Computed values

Compound & Symmetry & System & Method & Remark & Result \\
\hline
2H-MoTe$_{2}$ (P63/mmc) substitutionally doped with osmium to 5.4×10²⁰ cm⁻³ (4.17% of the molybdenum sites) & - & bulk layered crystal, periodic array of neutral dopants, at the undoped r2SCAN+rVV10 lattice, site symmetry mm2, no spin-orbit coupling & TASK on r2SCAN+rVV10 geometries & not checked against measurements & energy of the conduction valley at K relative to the band edge in the undoped host 0.027 eV; variation with doping of E$_{c}$,K − E$_{CBM}$ -0.003 eV; E$_{VBM}$ − E$_{v}$(K) in the undoped host 0.038 eV; doped-minus-undoped depth of the valence valley at K below the valence band edge -0.002 eV \\
zircon-type HfSiO$_{4}$ & - & Ti-on-Hf substitution next to the O vacancy (TiHf–VO), charge +1, spin 1/2, about Cs symmetry, nucleus: Si with 4 O at 1.62 to 1.63 Å, 3.46 Å from the atom with the most spin & r2SCAN on HSE06 geometries & the isotropic part lacks core polarization & A$_{iso}$(²⁹Si) -6.64 MHz; ²⁹Si anisotropic HFCC A$_{aniso}$ (A∥ = A$_{iso}$ + 2A_aniso) -0.70 MHz \\
Ag & Fm$\bar{3}$m & Cu substituting for Ag at the (111) coherent twin boundary & r2SCAN (VASP) & - & Bader charge of Cu at the site nearest the fault plane 0.1 e; closest copper–silver contact at the position nearest the plane of the fault 2.856 Å; off-site shift Δr(Cu) at the site closest to the fault 0.00 Å; Bader charge of Cu far from the fault 0.1 e; shortest nearest-neighbour distance d(Cu–Ag) at a site remote from the fault 2.857 Å; off-center displacement of Cu far from the fault 0.00 Å \\
gallium vacancy near the interface of SiO$_{2}$ with the (1$\bar{1}$00) surface of GaN & - & 6.2 Å into the GaN from interface 2, at a site bonded to 4 N & HSE & one site in one model; a broken-symmetry spin state; this method missed its lab check & effective correlation energy U_eff at charge state 0 0.69 eV \\
the reaction SiH3N(CH3)2* → SiH2N(CH3)2* + H* on Si-terminated TaSi2(10-12) precovered with 7.9 Br per nm² & - & 1.53 nm² cell & RPBE//rev-vdW-DF2 & the layer has a lower arrangement that the search missed; the surface itself rearranges; the layer rearranges into a higher form than its reference, and a lower one may exist; may include a further rebuilding of the surface; it binds differently on the clean surface & change in transition-state energy from the clean surface, with both energies relative to the gas 2.82 eV \\
SiC & F-43m & P on C's site at the Si core of the 90° Shockley partial, Burgers vector 1/6⟨112⟩, line along ⟨110⟩, glide plane (111), core structure: glide set, with the double-period reconstruction, one defect per 12.3 Å of line & r²SCAN & this method missed its lab check in Si & defect–dislocation binding energy for q = +1, positive for attraction 1.60 eV \\
amorphous SiO$_{2}$ with 4.1 OH/nm² & - & band of the O-H stretch of hydrogen-bonded OH bonded to Si (one mode per cell) at the reacting site after the step O-H* + O-Si(nPr)Cl2* → (O)2Si(nPr)Cl* + HCl (earlier: Si(nPr)Cl3 binds at O-H and loses Cl as HCl), 1.5 nm² cell & r2SCAN+rVV10 & such values missed their lab check in r2SCAN+rVV10; one small patch, and a learned potential made the glass; the product may have lower forms & harmonic wavenumber 3656 cm⁻¹; harmonic band position after H → D exchange 2663 cm⁻¹ \\
Si-terminated bare CoSi$_{2}$(111) surface (outermost trilayer Si-Co-Si) & - & Br atom (in Br3Ti; bonded to Ti, and to Si of the surface; one of 2 alike) of reacted TiBr4 (split into Br3Ti (on Co and Si) and Br (on Co and Si)), coverage 0.91 per nm² & r2SCAN on r2SCAN+rVV10 geometries & other products may be lower & atoms-in-molecules (AIM) charge on Br in the ground state -0.58 e; Bader charge on core-ionised Br, counting the hole's positive charge -0.03 e; number of electrons gained by the adsorbate on core-hole formation from Bader analysis, which overestimates the charge transfer 0.61 \\
amorphous In-Ga-Zn oxide (In:Ga:Zn = 2:3:1) & - & In atom (bonded to 6 O at 2.09 to 2.32 Å), defect-free, quenched sample 3 & LAK on r2SCAN geometries & such values missed their lab check, which had only other elements; a learned potential made the glass & ¹¹⁵In quadrupolar coupling constant C_Q 185 MHz \\
the gas-phase ligand exchange AlH(CH3)2 + Si(CH3)3(N(CH3)2) → AlH(N(CH3)2)(CH3) + Si(CH3)4 & - & - & ωB97X-D3(BJ) & - & entropy change of the reaction at 298 K and 1 bar -31.1 J/(mol K); ΔZPE_rxn 4.9 kJ mol⁻¹ \\
OsAl & Pm$\bar{3}$m & Ta solute, rich limits set by the pure elements or spontaneous vacancies, ignoring other compounds & PBEsol on r2SCAN geometries & the same calculation in r2SCAN missed its lab check; this route is in doubt & Os-rich equilibrium activation enthalpy of diffusion via V_Os, with its most stable site as the zero of energy 5.86 eV; Q (V_Os mechanism, equilibrium, Al-rich, from the most stable site) 3.75 eV \\
ligand-exchange reaction Si(CH$_{3}$)$_{3}$(N(CH$_{3}$)$_{2}$) + SiCl(CH$_{3}$)$_{3}$ → SiCl(CH$_{3}$)$_{2}$(N(CH$_{3}$)$_{2}$) + Si(CH$_{3}$)$_{4}$ in the gas phase & - & - & r2SCAN-D4//ωB97X-D3(BJ) & not checked against measurements & enthalpy change at 298 K from the separated reactants to the singlet activated complex of step 2 of 2 197.3 kJ mol⁻¹ \\
O-modified Ge(100) (0.8 O atoms/nm² added to the clean p(2×2) buckled-dimer surface) & - & recoil ejection of O from the surface, kick along the outward normal to the O atom, which has 2 O-Ge bonds to the surface and is outermost, 1.28 nm² cell at 0 K, one trajectory after a recoil of 7.036 eV & r2SCAN molecular dynamics & - & ΔE$_{pot}$(t = 5.98 fs) 1.00 eV; ΔE$_{pot}$(t = 12.84 fs) 3.06 eV; ΔE$_{pot}$(t = 20.2 fs) 4.66 eV; ΔE$_{pot}$(t = 32.3 fs) 5.21 eV; ΔE$_{pot}$(t = 47.17 fs) 5.37 eV; ΔE$_{pot}$(t = 64.37 fs) 5.37 eV \\
Ge$_{4}$SeS$_{3}$ & P$\bar{1}$ & N-on-S substitution (NS), an ordered alloy, on the 2i site with 3 Ge neighbours at a mean 2.44 Å, in the growth that favours it most, with chemical potentials relative to the elements of -1.03 eV for N and -0.6 eV for S & r2SCAN+rVV10 with HSE06 band edges & the defect may not keep this charge in a larger cell; not checked against measurements & formation energy in the +1 charge state with the Fermi level at the valence band maximum 2.62 eV \\
intermediate of the gas-phase ligand exchange Ga(CH3)3 + Al(N(CH3)2)3 → Ga(N(CH3)2)(CH3)2 + Al(N(CH3)2)2(CH3) & - & singlet, with both the old and the new bonds & ωB97X-D3(BJ) & - & d(Al–C) for the bond formed by the reaction 2.11 Å; Mayer bond order for the aluminum–carbon bond established in the course of the reaction 0.71 \\
the gas-phase ligand exchange Ni(acac)2 + AlH(CH3)2 → NiH(acac) + Al(acac)(CH3)2 & - & acac: acetylacetonate & ωB97X-D3(BJ) & - & Ni-H bond length in the first product (bond formed by the reaction) 1.53 Å; BO_Mayer(Ni–H) of the new bond in product 1 0.98; q$_{Hirshfeld}$(Ni) in product 1 0.32 e; d(Al–O) of the new bond in the second product 1.85 Å; Al–O Mayer bond order in the second product (new bond) 1.34; Al Hirshfeld charge (product 2) 0.50 e \\
HfZrO$_{4}$ & Pc & W-on-Hf substitution (WHf), polar orthorhombic phase, Hf and Zr in alternate (001) planes, charge -1, spin 3/2, about C1 symmetry, nucleus: O with 2 Zr at 2.01 to 2.14 Å and 1 W at 2.06 Å, 2.06 Å from the atom with the most spin & PBEsol on HSE06 geometries & - & ¹⁷O isotropic hyperfine coupling constant -1.05 MHz; ¹⁷O anisotropic HFCC A$_{aniso}$ (A∥ = A$_{iso}$ + 2A_aniso) 1.85 MHz; Voronoi atomic spin population ρ 0.115 electrons \\
sinoite (Si$_{2}$N$_{2}$O) & - & F-on-O substitution next to a P-on-Si substitution (FO–PSi), charge +1, spin 1/2, about C1 symmetry, nucleus: O with 2 Si at 1.61 to 1.63 Å, 4.11 Å from the atom with the most spin & PBEsol on HSE06 geometries & - & ¹⁷O isotropic hyperfine coupling constant -4.17 MHz; ¹⁷O anisotropic HFCC A$_{aniso}$ (A∥ = A$_{iso}$ + 2A_aniso) -1.21 MHz; nuclear quadrupole coupling constant of ¹⁷O -5.22 MHz; Voronoi atomic spin population ρ 0.008 electrons \\
In-doped ZnTe (F-43m, 2.8×10²⁰ cm⁻³, 1.56% of Zn sites substituted) & - & periodic array of neutral dopants, at the undoped r2SCAN+rVV10 lattice, no spin-orbit coupling & TASK on r2SCAN geometries & not checked against measurements; the conduction band edge is ill-defined & doping-induced energy shift of the lowest sublevel of the split minority-spin conduction band minimum -0.237 eV; share of the minority-spin CBM spectral weight carried by the lowest split level 20 %; shift of the second-lowest minority-spin CBM-derived level upon doping 0.026 eV; host CBM character of the second-lowest CBM-derived minority-spin level 77 % \\
interstitial-type O defect near the boundary of non-crystalline ZrO$_{2}$ on non-crystalline Al$_{2}$O$_{3}$ & - & 0.2 Å into the amorphous Al2O3 from interface 2, bonded to 1 Al + 1 O + 2 Zr at charge 0, bonded to 1 Al + 2 Zr at charge -2, Fermi level at the VBM of amorphous ZrO2, against O2 molecules & HISS & one site in one model; not checked against measurements & formation energy, charge state 0 0.70 eV; formation energy, charge state -1 3.73 eV \\
amorphous Si3N4 with 4.3 NH2 and 4.3 NH per nm² & - & etch step (*N)2(*NH)Si(OH) + H2O(g) → (*N)2Si(OH)2···*NH2 (H2O adding across the Si-N back bond (to *NH), with a neighbouring group of the surface as the proton's relay), at the Si that starts bonded to O at 1.64, N at 1.71, N at 1.79 and N at 1.86 Å, 1.16 nm² cell & r2SCAN+rVV10 & its edge-sharing tetrahedra may be unusually reactive; one patch of a glass that a learned potential made; one site of one small amorphous model; other bonds change too; the surface is metastable, as it has a lower form & ZPE correction to the reaction energy (separated reactants → product) 0.12 eV \\
AlHI$_{2}$* → AlHI* + I* on η2-CuAl(001) (Al/Cu-terminated, axis convention b < c < a) & - & - & rev-vdW-DF2 & this method puts whole depositions too far uphill & reaction energy E$_{rxn}$, non-interacting separate adsorbates -0.15 eV \\
initially bare Al(111), then modified (added F: 10.9 per nm²) & - & recoil ejection of AlF from the surface, kick along the outward normal to the group AlF as a whole, which has 4 Al-F bonds to the surface and whose Al lies 1.55 Å below the highest atom, 0.83 nm² cell at 0 K & r2SCAN molecular dynamics & this method missed its lab check on differences between elements' cohesive energies; the threshold for a recoil of one of its atoms alone could be quite different & E$_{th}$ for ejection of Al as AlF$_{2}$ 8.12 eV \\
NbC & Fm-3m & Sc migration by the vacancy mechanism, on Nb's site, paired with a vacancy of Nb & optB86b-vdW on r2SCAN geometries & not checked against measurements; activation energies built on it missed their lab check & activation energy for migration in three dimensions 5.24 eV; energy of the highest solute–vacancy exchange transition state above the lowest-energy solute–vacancy pair 4.46 eV \\
β-Ga2O3 & C2/m & Hf on Ga's site next to interstitial O, charge +1, on the Ga site with 6 O at 1.94 to 2.07 Å and the O site with 3 Ga at 1.84 to 1.94 Å, atom: Ga with 5 O at 1.82 to 2.05 Å, 2.1 Å from the defect & r²SCAN & - & QTAIM atomic charge of Ga in the ground state 1.96 e; defect-induced change in the Bader charge on gallium 0.05 e \\
GaF3(01-12) with one added GaF3 unit & - & reaction Ga* + 3 F* + 2 CH3OH(g) → GaF(OCH3)2(g) + 2 HF(g) at the added Ga atom (originally bonded to 6 F), 2.01 nm² cell & HSE06-D3(BJ)//r2SCAN+rVV10 & r2SCAN+rVV10 missed its lab check on which materials etch & net reaction energy per atom removed 2.94 eV \\
Ru(0001) slab with H adatoms in threefold fcc sites at full monolayer coverage & - & surface Ru atom (bonded to 2 H and 9 Ru; level with the adsorbate-free surface's top heavy atom; one of 3 alike) beside reacted Ta(NtBu)(NEt2)3 (turned into C16H40N4Ta (with H from the slab, with no bond to the surface)), coverage 0.63 per nm² & PBEsol ΔSCF on r2SCAN+rVV10 geometries & its lab check passed, but had no case like this; other products may be lower & Ru 3d5/2 binding energy (referenced to the Fermi level, calibrated to one measured line) 279.72 eV; Ru 3d5/2 core-level shift with respect to the substrate line -0.27 eV \\
HfO$_{2}$ & Pca2$_{1}$ & C-on-O substitution next to a Zr-on-Hf substitution (CO–ZrHf), charge +1, at a 4-fold site of O, C1 symmetry, atom: the defect's C, with 1 O, 3 Hf and 1 Zr as neighbours & r²SCAN & - & Einstein wavenumber ν̃_E in the stiffest direction with the remaining atoms held fixed 768 cm⁻¹; middle principal Einstein frequency of the atom with the rest of the lattice held fixed 624 cm⁻¹; lowest principal Einstein frequency of the atom with the rest of the lattice held fixed 484 cm⁻¹ \\
cleavage of the Ge–O bond by aqueous F⁻ in the GeH$_{2}$(SiH$_{3}$)-OH cluster model of SiGe & - & 3 further explicit waters, etchant at 1 mol/L, associative path & ωB97M-V/SMD//B3LYP-D4 & this method missed its lab check; rough, as its top isn't a saddle & log10 of the per-bond transition state theory rate in s⁻¹ at 25 °C in 1 M etchant -2.4; log10 of the bimolecular Eyring rate constant per bond (L mol⁻¹ s⁻¹, 25 °C, dilute limit) -2.4 \\
Ir(100) with adsorbed cyclo-CH$_{2}$CH$_{2}$CH$_{2}$CHCH & - & - & rev-vdW-DF2 & - & shortest C–Ir bond length between adsorbate and surface 2.13 Å; longest carbon-carbon bond length in the adsorbate 1.53 Å; carbon–hydrogen bond length in the adsorbate 1.14 Å \\
attack of OH⁻(aq) that breaks the Zr–O bond of Zr(OSiH$_{3}$)$_{2}$(OH)-OSiH$_{3}$ (a cluster representing zirconium silicate) & - & 3 further explicit waters, etchant at 1 mol/L, hydrolysis & ωB97M-V/SMD//B3LYP-D4 & this method missed its lab check; the vibrations don't confirm a saddle; includes the metal's uptake of water; the metal may hold too few waters; forms with a further bridge, which can be much lower, were left out & E$_{el}$(TS) − ΣE_el(isolated reactants) for Zr–O cleavage -106.1 kJ mol⁻¹ \\
wurtzite Zn$_{0.67}$Mg$_{0.33}$O(0001) capacitor with N-terminated WN(0001) electrodes under short-circuit boundary conditions & - & 8 cation planes thick, ordered alloy with zigzag chains of the rarer cation, NiAs-type WN strained to fit the film, abrupt single-domain model & r2SCAN+rVV10 & not checked against measurements; an electrode reconstructed; carriers spilled into the film in r2SCAN+rVV10, so barriers and fields reflect a pinned band edge, not the interface & out-of-plane internal field E$_{int}$ in the film (positive if parallel to the polarization) -2.9 MV/cm \\